Computed values

compound  case  theory  remark  result
amorphous InGaZnO₄ surface model (OH coverage = 6.9 nm⁻²)  band of the antisymmetric Mo-O stretch of O bonded to Mo (one mode per cell) at the reacting site after the step O-H* + MoO2Cl2 → O-MoO2Cl* + HCl, 1.2 nm² cell  r2SCAN+rVV10  one small patch, and a learned potential made the glass; the product may have lower forms  mean length of the stretching bonds 1.707 Å; Cartesian force constant between the bond's two atoms (along the bond) 43.5 eV/Å²
SiO₂(101) (α-cristobalite, 4.9 single silanols/nm²)  band of the Si-O stretch of O bonded to Mo and Si (mixed with the Mo-O stretch of O bonded to Mo and Si; one mode per cell) at the reacting site after the step O-MoOCl3* + H2S → O-MoOCl2(SH)* + HCl (earlier: MoOCl4 binds at O-H and loses Cl as HCl), 1.6 nm² cell  rev-vdW-DF2  the product may have lower forms  mean length of the stretching bonds 1.666 Å
Si(100)-(2×1)-H phase with all dimers doubly occupied as H–Si–Si–H  band of the Si-H stretch of SiH bonded to three Si (one mode per cell) at the reacting site before the step Si-H* + SiPh(OMe)3 → Si-SiPh(OMe)2* + MeOH, 1.2 nm² cell  PBEsol  -  mean length of the stretching bonds 1.506 Å
β-Si3N4(0001) with 6.0 NH2 and 6.0 NH per nm²  band of the N-H stretch of weakly hydrogen-bonded NH bonded to two Si (the lower in wavenumber of 2 such; one mode per cell) at the reacting site before the step N-HfCl3* + NH3 → N-HfCl2(NH2)* + HCl (earlier: HfCl4 binds at N-H and loses Cl as HCl), 1.5 nm² cell  rev-vdW-DF2  -  mean length of the stretching bonds 1.034 Å
hydroxyl-covered (0001) face of alpha-Al₂O₃ with 15.3 bridged OH groups/nm²  band of the O-H stretch of OH bonded to two Al (the higher in wavenumber of 2 such; 3 modes per cell) at the reacting site before the step O-H* + Si(nPr)Cl3 → O-Si(nPr)Cl2* + HCl, 1.4 nm² cell  rev-vdW-DF2  -  mean length of the stretching bonds 0.968 Å
hydroxylated m-HfO₂(-111) with 2.3 terminal and 2.3 bridging OH groups per nm²  band of the Hf-O stretch of OH bonded to Hf (one mode per cell) at the reacting site before the step O-H* + SiH3(NSi2H6) → O-SiH3* + disilazane, 1.3 nm² cell  rev-vdW-DF2  -  mean length of the stretching bonds 2.050 Å